[MACE-MPA-0 (machine-learned potential)] La2SSe2 in P-6m2, #187: V/N = 34.9 Å3/atom
[PBEsol] PbSnS2 in Cm, #8, -1.5% (010) biaxial strain: a-axis lattice constant = 21.07 Å, b-axis length = 4.165 Å, lattice parameter c = 7.027 Å, volumetric mass density = 6.685 g/cm³, ⟨d_NN⟩ = 2.847 Å, shortest Sn–X distance (X in the first shell) = 2.810 Å; vs measured: unstrained PbSnS2 (teallite, Pnma): density 6.36 g/cm³